Cu3HgZn2GaSiTe8 (space group P222)
functional: DFT-HSE06
average volume per atom: 28.3 Å³ per atom

LiCa3Al6O12 (space group P6_3mc)
functional: DFT-r2SCAN
average volume per atom: 17.1 Å³ per atom

ordered NaMg0.5Zn0.5P (space group P-6m2)
functional: DFT-r2SCAN
average volume per atom: 20.9 Å³ per atom

Sc4AsS3 (space group I4/mmm)
functional: DFT-r2SCAN
average volume per atom: 18.4 Å³ per atom

Zr2Ta3C4O (space group R-3m)
functional: DFT-r2SCAN
average volume per atom: 11.7 Å³ per atom

Sc6CrS8 (space group I4/mmm)
functional: r²SCAN+rVV10
average volume per atom: 18.4 Å³ per atom

Ag5Zn3Al3 (space group R3m)
functional: DFT-r2SCAN
average volume per atom: 16.0 Å³ per atom

KHf2V3O12 (space group R-3c)
functional: r²SCAN+U
average volume per atom: 16.8 Å³ per atom

ordered In0.5Ga0.5F3 (space group Fm-3m)
functional: DFT-r2SCAN
average volume per atom: 15.4 Å³ per atom

ScTiSbO6 (space group P312)
functional: DFT-r2SCAN
average volume per atom: 11.4 Å³ per atom

Ag4MoO4 (space group I-4)
functional: DFT-r2SCAN
average volume per atom: 16.0 Å³ per atom

W2N3 (space group P-62m)
functional: DFT-r2SCAN
average volume per atom: 11.2 Å³ per atom

BaAl12O19 (space group P6_3mc)
functional: DFT-r2SCAN
average volume per atom: 9.4 Å³ per atom

Hf3C2N (space group Immm)
functional: DFT-r2SCAN
average volume per atom: 12.2 Å³ per atom

ordered Cd0.5Zn0.5Te0.5Se0.5 (space group R3m)
functional: DFT-r2SCAN
average volume per atom: 28.7 Å³ per atom

Ba2SrTe3 (space group Immm)
functional: DFT-r2SCAN
average volume per atom: 42.0 Å³ per atom